Computed values

compound & theory & remark & energy of the surface-bond-breaking configuration relative to the lowest-energy intact configuration [eV] \\
\hline
a 2-atom Rh cluster on α-cristobalite SiO2(101) with 4.9 Cl per nm² & r2SCAN+rVV10 & this method missed its lab check; reactions weren't searched for, so a lower one may exist & -2.34 \\
Pt_5 on TiN(111):O, with O in all sites of the next N layer & r2SCAN+rVV10 & an idealized termination; this method missed its lab check; reactions weren't searched for, so a lower one may exist & -1.03 \\
2-atom Rh nanocluster on the CH3-capped Si(111) surface, one CH3 per top Si atom & r2SCAN+rVV10 & this method missed its lab check; reactions weren't searched for, so a lower one may exist & -4.03 \\